Computed values

PBEsol+DMFT run on RhNbO4 (Cmmm) finished: largest local d moment surviving at long times in the paramagnet = 0.046 Bohr magnetons, largest unscreened (instantaneous) d-shell local moment = 1.326 Bohr magnetons
PET-OMat-S (machine-learned potential) run on SrPbCu2P2 (P-3m1) finished: cell volume per atom = 20.6 A^3/atom
r²SCAN run on Sr2CoZnO2Se2 (P3m1), -0.5% uniaxial strain along [11-20] (remark: not the ground state; without LO-TO splitting) finished: maximum zone-center phonon frequency (no LO-TO splitting) = 630 1/cm
r²SCAN run on LuScB2O6 (R-3) finished: computed lowest direct bandgap = 5.031 eV
HSE06 run on niobium pentoxide (C2/m) finished: computed lowest direct bandgap = 4.146 eV [measured: Nb2O5 (orthorhombic, Pbam): band gap 3.5 eV]
MACE-MPA-0 (machine-learned potential) run on Mn3ZnC (Pm-3m), +1.2% biaxial strain in the (110) plane finished: lowest optical phonon frequency at Γ (imaginary shown as negative) = 140.8 1/cm
GW (G₀W₀@HSE06) run on Tl2ZnGeS4 (I-42m) finished: computed band gap = 1.78 eV
PBEsol run on CsNbTeO6 (P312) finished: cell volume per atom = 18.1 A^3/atom
PBEsol run on Tl2In2BrCl5 (P1) finished: static dielectric constant κ = 14.4
r²SCAN run on Cs6AgAu3I2 (I4mm) finished: harmonic mean of the directional hole effective masses = 0.485 m_e, maximum zone-centre vibrational frequency of the computational cell = 77.71 1/cm, enthalpy of mixing ΔH_mix from the P4/mmm end members Cs3Au2I and Cs3Ag2I = 1.588 meV per atom
MACE-MPA-0 (machine-learned potential) run on Pb4Cd2Se5Te (P-3m1) finished: Voigt–Reuss–Hill shear modulus = 17.58 GPa, Young's modulus E in the Hill approximation = 46.71 GPa, stiffness matrix element C11 = 66.18 GPa, stiffness matrix element C12 = 34.93 GPa, stiffness matrix element C13 = 34.70 GPa, stiffness matrix element C33 = 66.63 GPa
LDA run on ScCu4Al (F-43m) finished: density of states within about 0.2 eV of the Fermi energy = 0.175 states/eV per atom
PBEsol run on SrAl4S7 (C2/c), +2% uniaxial strain along [010] finished: cell volume per atom = 24.2 A^3/atom
HSE12 run on Fe3PdP (Pm-3m) (remark: without LO-TO splitting) finished: maximum zone-center phonon frequency (no LO-TO splitting) = 565 1/cm
HSE06 run on NaScGeBr3Cl3 (P1) finished: computed lowest direct bandgap = 3.955 eV
MACE-MPA-0 (machine-learned potential) run on B5Bi2As2Sb (R3m), -1% biaxial strain in the (0001) plane (remark: without LO-TO splitting) finished: maximum zone-center phonon frequency (no LO-TO splitting) = 517 1/cm
PBEsol run on InCdF3 (Pm-3m) finished: stiffness matrix element C44 = 10.23 GPa, Poisson's ratio (Voigt–Reuss–Hill average) = 0.377, longitudinal sound velocity v_l (polycrystalline) = 4.091 km s⁻¹, transverse elastic wave velocity in the polycrystal = 1.819 km s⁻¹, elastic Debye temperature θ_D = 237.7 K
rSCAN run on Mg4VO5 (I4/m) (remark: not the ground state) finished: largest single-site spin moment (m_max) = 2.608 Bohr magnetons
HSE06 run on Co4PtNi (P6/mmm) finished: density of states within about 0.2 eV of the Fermi energy = 0.376 states/eV per atom, spin polarization around the Fermi energy = -43.34 %, largest single-site spin moment (m_max) = 2.225 Bohr magnetons
r²SCAN run on Ti4S3O3 (C2) finished: computed band gap = 0.00 eV
PBEsol run on CaSb2SnO6 (R3) finished: Voigt–Reuss–Hill shear modulus = 25.96 GPa, Young's modulus E in the Hill approximation = 63.14 GPa, stiffness matrix element C11 = 114.3 GPa, stiffness matrix element C12 = 58.35 GPa, stiffness matrix element C13 = 4.16 GPa
PBEsol run on CdSc4P4S (R3m) finished: average electron effective mass = 2.90 m_e
r²SCAN run on RbLiCl2 (P4/nmm), +2.4% uniaxial strain along [001] finished: static dielectric constant κ = 7.2
MACE-MPA-0 (machine-learned potential) run on MoIr5 (Cmmm) finished: cell volume per atom = 14.6 A^3/atom
MACE-MPA-0 (machine-learned potential) run on platinum(II) sulfate (I-4) finished: Voigt–Reuss–Hill shear modulus = 30.02 GPa, Young's modulus E in the Hill approximation = 74.62 GPa, stiffness matrix element C11 = 175.9 GPa, stiffness matrix element C12 = -16.13 GPa, stiffness matrix element C13 = 22.93 GPa, stiffness matrix element C33 = 57.88 GPa
PET-OMAD-S (machine-learned potential) run on GaAl2PAs2 (P3m1) finished: cell volume per atom = 22.0 A^3/atom
PBEsol run on InAl5N6 (P31m) finished: ε_∞ (isotropic average) = 5.037, polarization-averaged long-wavelength refractive index = 2.244, refractive index difference n_e − n_o = 0.050
r²SCAN run on BaIrSiO6 (P312) finished: lattice parameter along the a axis = 4.977 Å, unit cell dimension c = 5.807 Å, density ρ = 6.047 g/cc, mean distance to the closest neighbouring atom = 1.906 Å, minimum first-shell coordination distance d_min of O = 1.793 Å, largest O–ligand distance in the first coordination shell = 1.932 Å
HSE12 run on V6RhNi (Pm-3) finished: computed band gap = 0.00 eV
PBEsol run on BeCd3Te4 (Pmm2) finished: cell volume per atom = 30.7 A^3/atom
r²SCAN run on magnesium boron nitride (P4/mmm), +3.6% shear strain between [110] and [001] finished: mean distance to the closest neighbouring atom = 1.750 Å, minimum first-shell coordination distance d_min of N = 1.341 Å, largest N–ligand distance in the first coordination shell = 2.176 Å
PBEsol run on HfZr3Ag2 (P4mm) finished: enthalpy of formation = -0.13 eV/atom